When the (100) face of Au<sub>5</sub>Ta (C2/m) (11.9 Å slab) is calculated with PET-MAD-S 1.6 (machine-learned potential), the γ<sub>surf</sub> is 1.03 J m-2. When the (010) face of YAsS (Pnma) (3.8 Å slab) is calculated with DFT (LDA) (remark: doubtful: it includes the strain energy of another functional's geometry), the γ<sub>surf</sub> is 0.89 J m-2. We ran DFT-r2SCAN on the (11-20) surface of In2TeSe (R-3m) (4.2 Å film) and found that its γ<sub>surf</sub> is 0.27 J m-2. When the (110) face of RuPu (Pm-3m) (9.4 Å slab) is calculated with PET-OMat-S (machine-learned potential), the γ<sub>surf</sub> is 1.01 J m-2.